Calculated properties

Task: estimate the DFT (PBEsol) result for a (010) slab of CsBC2F8 (No. 11) (3.8 Å thick film).
Answer: valence band maximum below the vacuum level 7.0 eV

Q: What does DFT (PBEsol) give for a (11-20) slab of KPrTe2 (potassium praseodymium telluride) (No. 166) (4.6 Å thick film)?
A: The valence band maximum below the vacuum level is 4.2 eV.

Q: What does HISS give for a (100) slab of InMnF3 (indium manganese fluoride) (No. 12) (10.8 Å thick film) (remark: not the ground state)?
A: The valence band maximum below the vacuum level is 6.1 eV.

Q: What does HISS+SOC give for a (010) slab of GaAl2Sb3 (gallium aluminum antimonide) (No. 9) (19.5 Å thick film)?
A: The valence band maximum below the vacuum level is 5.2 eV.